First-principles data

| Compound | Case | Functional | Remark | E<sub>C</sub> − ε(+1/-1) with each charge state at its lowest-energy site [eV] |
|---|---|---|---|---|
| H interstitial in amorphous InGaZnO<sub>4</sub> (cooling rate 3 K/ps) | average of all samples | HISS | a learned potential made the glass; not checked against measurements; some of its traps are shallow in r2SCAN, and may ionise in a larger cell | -0.36 |